DFT results

Calculations on Hf4Ca4O11 (Pm, No. 6) with DFT (r2SCAN) yield a bulk modulus of 148 GPa.

With DFT (r2SCAN), we obtain for rhombohedral ZnPrPO a bulk modulus of 103 GPa.

Calculations on Sr6Ge5N2 (Pmmn, No. 59) with DFT (r2SCAN) yield a bulk modulus of 49 GPa.

With DFT (r2SCAN), we obtain for Zn4Pt2Ca (I4/mmm, No. 139) a bulk modulus of 125 GPa.

Calculations on La6BO6N3 (Cmcm) with DFT (r2SCAN) yield a bulk modulus of 136 GPa.

With r2SCAN+U, we obtain for Li6Ni9P8O32 (P-1, No. 2) a bulk modulus of 81 GPa.

Calculations on NbPt3 (P21/m) with DFT (r2SCAN) yield a bulk modulus of 272 GPa.

Calculations on InY3 (P6_3/mmc, No. 194) with DFT-PBEsol yield a bulk modulus of 53 GPa.

With DFT (r2SCAN), we obtain for Pr2C2Te (C2/c) a bulk modulus of 68 GPa.

Calculations on Ca2Pd9Ge3 (C2/c) with DFT (r2SCAN) yield a bulk modulus of 128 GPa.

With DFT (r2SCAN), we obtain for ZnInGaO4 (IGZO) (Imma, No. 74) a bulk modulus of 171 GPa.

Calculations on PrSn3 (Pm-3m) with DFT (LDA) yield a bulk modulus of 68 GPa.

With r2SCAN+rVV10, we obtain for NbTeSe (R3m, No. 160) a bulk modulus of 41 GPa.

With r2SCAN+rVV10, we obtain for Ni3GeTe2 (P6_3/mmc, No. 194) a bulk modulus of 59 GPa.

With DFT (r2SCAN), we obtain for ordered Sc2.5In0.5N2 (R-3m, No. 166) a bulk modulus of 152 GPa.

Calculations on Al2La2Ge (Cmcm, No. 63) with r2SCAN+rVV10 yield a bulk modulus of 69 GPa.

With r2SCAN+D4, we obtain for SiS (Cmc21) a bulk modulus of 30 GPa.

Calculations on Er3PdSn3 (C2/m) with DFT (r2SCAN) yield a bulk modulus of 82 GPa.

Calculations on SnMnI4 (P2/c, No. 13) with r2SCAN+U+rVV10 yield a bulk modulus of 16 GPa.

With r2SCAN+U, we obtain for M'-lutetium orthotantalate a bulk modulus of 135 GPa.

With DFT (r2SCAN), we obtain for BiZr3N (Cmcm, No. 63) a bulk modulus of 131 GPa.

Calculations on CaTaO2N (calcium tantalum oxynitride) (Pmc2_1, No. 26) with DFT (r2SCAN) yield a bulk modulus of 169 GPa.

Calculations on SrIn2Bi2 (P63/mmc) with r2SCAN+rVV10 yield a bulk modulus of 37 GPa.

With DFT (r2SCAN), we obtain for LiHgAsO4 (Cmcm) a bulk modulus of 76 GPa.

Calculations on Zr2HfO (C2/c, No. 15) with DFT (LDA) yield a bulk modulus of 156 GPa.

With DFT (r2SCAN), we obtain for UNa3Te4 (P2/c, No. 13) a bulk modulus of 23 GPa.

With DFT (r2SCAN), we obtain for RhCaSr2 (Cmcm, No. 63) a bulk modulus of 21 GPa.

With DFT (r2SCAN), we obtain for HgAgS (C2/m, No. 12) a bulk modulus of 27 GPa.

With DFT (r2SCAN), we obtain for K2PbO3 (potassium metaplumbate) (P6_3/mcm, No. 193) a bulk modulus of 69 GPa.

With DFT (r2SCAN), we obtain for AlAg2Sr2 (Fdd2, No. 43) a bulk modulus of 41 GPa.

With DFT (r2SCAN), we obtain for Ta3Dy2Ge4 (Pnma, No. 62) a bulk modulus of 145 GPa.

Calculations on Nb5AlC2 (Immm) with DFT (r2SCAN) yield a bulk modulus of 206 GPa.